Li4Ag4Se3S (space group Cm) was studied in PBEsol, where its mean electron effective mass equals 0.18 electron masses. Within r2SCAN, MgH4O2I2 (space group C2/m) is found to have a mean electron effective mass of 0.34 electron masses. Na2ZnSnCl6 (space group R3) was studied in HSE06, where its mean electron effective mass equals 0.70 electron masses. Ag2GeTe2O (space group Cmc2_1) was studied in HSE06, where its mean electron effective mass equals 0.21 electron masses.